PET-OMat-S (machine-learned potential) run on Ga2 Ge1 Te1 (No. 122) finished: formation energy = -0.2 eV per atom